First-principles data

HSE06 on r2SCAN geometries gives an O atom (bonded to 3 In; 3.81 Å from the defect) at an O vacancy (charge 0; the missing O was bonded to 3 In; nearest metals In at 1.8 Å, In at 1.8 Å, In at 2.1 Å, Ga at 3.6 Å and Zn at 3.7 Å) in amorphous In-Ga-Zn-O (In:Ga:Zn = 3:1:2) (remark: such values missed their lab check; a learned potential made the glass) a quadrupole coupling C_Q of ¹⁷O of 4.28 MHz.
HSE06-D3(BJ)//r2SCAN+rVV10 with a ωB97M-V cluster correction predicts that the reaction Si3H8(g) → Si2H5* + SiH3* (dissociative adsorption) at the two atoms of one dimer (bare Si and bare Si) on otherwise H-covered Si(001)-2×1 (2.36 nm² cell) (remark: r2SCAN+rVV10 missed its lab check on barriers; a lower path may exist) has an activation barrier (from the adsorbed state) of 0.81 eV, a transition-state energy (relative to the separated reactants) of 0.04 eV, a reverse barrier of 2.99 eV and an overall barrier (largest rise from any state to a later one) of 0.81 eV.
PBEsol (partly with r2SCAN force constants) + T-matrix and Boltzmann transport gives germanium substituting for aluminum (Ge<sub>Al</sub>) in alpha-aluminium oxide (charge state +1, free-carrier scattering neglected, defect concentration 1 × 10²⁰ cm⁻³, directionally averaged) (remark: the same calculation in r2SCAN missed its lab check on dopants that give free carriers; the defect's scattering is probably a little low) a lattice thermal conductivity at 200 K of 55.5 W/(m K), a lattice thermal conductivity at 400 K of 22.8 W/(m K) and a lattice thermal conductivity at 600 K of 14.9 W/(m K).
PBEsol ΔSCF on HSE06 geometries predicts that an O atom (bonded to 2 Si at 1.62 to 1.63 Å with an angle of 139°; 3.2 Å from the defect's centre; 3.5 Å into the amorphous SiO2 from the interface) at interstitial C (charge -1; spin moment 1 μB; 4.5 Å into the amorphous SiO2 from the interface) in a stack of SiO<sub>2</sub>/4H-SiC(11-20) (remark: atoms' shifts narrowly missed their lab check; one small model of the interface; the mean of any spin-split line) has a core-level O 1s binding-energy shift (relative to the same atom without the defect) of -0.31 eV.
r2SCAN on r2SCAN+rVV10 geometries gives a surface Ru atom (bonded to 9 Ru, and to Cl of the adsorbate; 1.2 Å below the adsorbate-free surface's top heavy atom) beside reacted HCl (split into Cl (on Ru) and H (on Ru)) on (2×2)-O_hcp/Ru(0001) at θ_O = 0.25 (0.99 nm⁻² coverage) (remark: other products may be lower) a Bader charge of Ru (ground state) of 0.11 e and a Bader charge of Ru (with the core hole, counting its charge) of -0.18 e.
r2SCAN+rVV10 on rev-vdW-DF2 geometries predicts that an ordered monolayer of the aminosilane C8H21NSi (O-H* + R-SiMe2(NMe2) → O-SiMe2R* + HNMe2, R = butyl) on hydroxylated α-quartz SiO<sub>2</sub>(0001) (9.7 geminal silanols/nm²) (grafting density 2.44 molecules/nm², 2 per simulation cell) (remark: not checked against measurements) has a reaction energy per molecule (from the uncoated surface and the gas, negative if favourable) of -0.87 eV.
RPBE on rescaled r2SCAN geometries gives a free-standing 1.23 nm thick (111) film of cubic cobalt disilicide [Fm-3m, #225] (12 atomic layers, Si termination top and bottom, bulk-truncated d<sub>12</sub>(Si–Co) = 0.77 Å, ordered N adatoms (8.2 nm⁻²) on the top face only, 300 K, I ∥ [1-21]) (remark: not checked against measurements) a ballistic conductance per width (Fermi level shifted by -0.2 eV) of 10.7 G₀/nm, a ballistic conductance per width (Fermi level shifted by -0.1 eV) of 11.1 G₀/nm, a ballistic conductance per width (Fermi level shifted by +0.1 eV) of 10.1 G₀/nm and a ballistic conductance per width (Fermi level shifted by +0.2 eV) of 8.98 G₀/nm.
HSE06 + transition-state theory with r2SCAN prefactors predicts that a two-H O-vacancy complex in a-InGaZnO<sub>4</sub> cooled at 270×10¹² K s⁻¹ (mean across sites) (remark: a learned potential made the glass; not checked against measurements) has a log10 of the lowest-barrier hop's rate per second (charge 0, H moves among the metals, at 100 °C) of 0.6, a log10 of the lowest-barrier hop's rate per second (charge 0, H moves among the metals, at 250 °C) of 4.1 and a log10 of the lowest-barrier hop's rate per second (charge 0, H moves among the metals, at 400 °C) of 6.0.
r2SCAN on r2SCAN+rVV10 geometries gives a C atom (in C4F2; bonded to 2 C, and to Ta of the surface) of reacted hexafluorobutadiene (split into C4F2 (on N and Ta) and 4 × F (on Ta)) on distorted cubic TaN(100) without adsorbates (0.65 nm⁻² coverage) (remark: the thin slab distorts; the surface is metastable, as it has a lower form; other products may be lower) a Bader charge of C (ground state) of -0.20 e, a Bader charge of C (with the core hole, counting its charge) of -1.36 e and an adsorbate's gain of Bader electrons with the core hole (which overstates the charge transfer) of 0.93.
PBE0-D3(BJ)//ωB97X-D3(BJ) gives the gas-phase dissociation ZnH(OtBu) → ZnH + OtBu (remark: not checked against measurements) a bond dissociation energy at 0 K of 3.62 eV.
ωB97M-V/SMD//B3LYP-D4 with no outer waters gives the aqueous equilibrium [SnCl4(H2O)2] + Cl⁻ ⇌ [SnCl5(H2O)]⁻ + H2O (remark: this method missed its lab check; the method's mean absolute error on like measurements is 8.1 log units) a log10 of the binding constant at 25 °C of 10.3 and a standard Gibbs energy of reaction at 25 °C of -59.1 kJ/mol.
harmonic transition-state theory on rev-vdW-DF2 predicts that MoOCl<sub>4</sub>* → MoCl<sub>4</sub>* + O* on Mo(110) precovered with 5.3 NH/nm² (slab cell with a surface area of 1.12 nm²) (remark: this method missed its lab check on clean surfaces' barriers; the layer rearranges into a higher form than its reference, and a lower one may exist; may be too fast, as any rise to the separated fragments isn't counted) has a log10 of the reaction probability per collision from the gas (300 °C, if the layer doesn't block it) of 0.0.
PBE0-D3(BJ) gives gaseous MoCl5(NHMe2) a dipole moment of 4.00 D, a HOMO energy of -7.26 eV, a theoretical HOMO-LUMO gap of 2.50 eV, a zero-point energy of 272.0 kJ/mol, a standard entropy at 298 K of 498 J/(mol K) and a harmonic wavenumber of the strongest infrared band of 382 cm-1.
ωB97M-V without VV10//ωB97X-D3(BJ) predicts that gaseous CrO (name: chromium monoxide) (remark: not checked against measurements) has a mean static electronic polarizability of 9.57 Å³.
transition-state theory on r2SCAN+rVV10 gives the reaction O-[C3H9Si]* + HfCl4 → O-HfCl3* + [C3H9Si]Cl at a full inhibitor layer of (dimethylamino)trimethylsilane (bound by SiMe3(NMe2) + H* → SiC3H9* + C2H7N; 2.5 per nm²) on a-HfO<sub>2</sub> (6.7 OH/nm²) (1.19 nm² surface unit cell, gas-phase pressure of 10 Pa) (remark: not checked against measurements; one patch of a glass that a learned potential made; with estimated vibrations) a log10 of the prefactor of the reaction from the adsorbed state in s⁻¹ (250 °C) of 13.5 and a log10 of the rate constant of the reaction from the adsorbed state in s⁻¹ (250 °C) of 1.5.
PBEsol on HSE06 geometries predicts that iron substituting for zirconium (Fe<sub>Zr</sub>) in monoclinic zirconium oxide (charge +2, spin 3, about C1 symmetry, nucleus: Zr with 7 O at 2.04 to 2.28 Å, 3.13 Å from the atom with the most spin) (remark: not a gapped ground state in this method) has a net spin on the atom (in its Voronoi cell) of 0.003 electrons.
scalar-relativistic Hartree-Fock predicts that an isolated pair of neutral Br and Mo atoms (lowest electronic state found, head-on collision, by centre-of-mass energy) (remark: not checked against measurements) has a distance of closest approach (at 1 eV) of 1.988 Å, a distance of closest approach (at 3 eV) of 1.888 Å, a distance of closest approach (at 10 eV) of 1.693 Å, a distance of closest approach (at 30 eV) of 1.449 Å, a distance of closest approach (at 100 eV) of 1.156 Å and a distance of closest approach (at 300 eV) of 0.889 Å.
r2SCAN+rVV10 predicts that the reaction Si-O + H2 → Si-H + H-O of one molecule with one Si-O bond in amorphous phase of Si<sub>2</sub>N<sub>2</sub>O (transition state of attack on Si bonded to 1 O and 3 N at one representative 1.64 Å bond, displacing O bonded to 2 Si at 157° to that bond) (remark: a learned potential made the glass) has an imaginary wavenumber with the rest of the glass held still of 885 cm-1, a distance from the attacked Si to the leaving O of 2.02 Å, a distance from the attacked Si to the molecule's attacking H of 1.64 Å, a distance from the molecule's attacking H to the transferred H of 1.04 Å and a distance from the leaving O to the transferred H of 1.17 Å.
r2SCAN+rVV10 gives AlCl3 on W(110) precovered with 0.5 ML O in threefold hollow sites, (2×1) cell (adsorbed as the whole molecule, 0.88 per square nanometre) (remark: not checked against measurements; counts from the monomer, though the vapour can be largely dimers; at best metastable, as a reacted form is lower in r2SCAN+rVV10) an adsorption energy (negative if bound) of -1.95 eV.
rev-vdW-DF2 predicts that the conversion of surface-bound CoCl<sub>2</sub> and SiH<sub>3</sub> into surface-bound CoCl and SiH<sub>3</sub>Cl on Co(0001) (remark: this method missed its lab check; no saddle was found on the path; a reactant or product has no intact minimum) has an energy of the proposed path's top above the separately adsorbed reactants of 2.44 eV.
RPBE//rev-vdW-DF2 predicts that Al(CH<sub>3</sub>)ClF* → AlClF* + CH<sub>3</sub>* on Al/Rh-terminated RhAl(110) has an activation barrier from the adsorbed reactant of 0.34 eV and an energy of the transition state relative to the gas-phase reactant of -0.65 eV.
HSE06 (partly with r2SCAN force constants) + T-matrix and Boltzmann transport gives carbon substituting for gallium (C<sub>Ga</sub>) in zinc blende gallium(III) phosphide (off-centre C configuration, q = -1, n<sub>def</sub> = 1 × 10^20 cm^-3, phonon–electron scattering omitted) (remark: the same calculation in r2SCAN missed its lab check on dopants that give free carriers; the defect's scattering is probably a little low; from a small supercell, whose images affect the defect strongly) a lattice thermal conductivity at 200 K of 59.6 W/(m K), a lattice thermal conductivity at 400 K of 34.1 W/(m K) and a lattice thermal conductivity at 600 K of 24.9 W/(m K).
r2SCAN+rVV10 gives a single Ti adatom on bare TiN(100) (remark: the program warned about an electronic state) a distance to the nearest N atom (at the easiest hop's saddle) of 1.91 Å, a height above the clean surface's outermost atom (at the easiest hop's saddle) of 1.74 Å, a Bader charge (at the easiest hop's saddle) of 0.57 e and a magnitude of its Hirshfeld spin moment (at the easiest hop's saddle) of 0.77 μB.
DFT-PBEsol gives perovskite-phase SrTiO<sub>3</sub> with Ca occupying 4 of the Sr sites in 8 formula units (one quasi-random cell, (001) film at -3% biaxial strain, space group P42mc) (remark: not checked against measurements; the perovskite cell's tilts and polarity may come from its cation order; for one orientation of the dopants) a strain energy relative to the stress-free cell of 71.3 meV per formula unit.